First-principles data

CdAlON in Pmc21 by r2SCAN's bands fitted to HSE06's (with spin-orbit coupling) => HSE06+SOC band gap of the bands used 1.92 eV
Cd4OS3 in P-43m by a thermal average over PBEsol's bands (fitted to HSE06's, with spin-orbit coupling) => hole conductivity effective mass (HSE06 bands) 1.229 m₀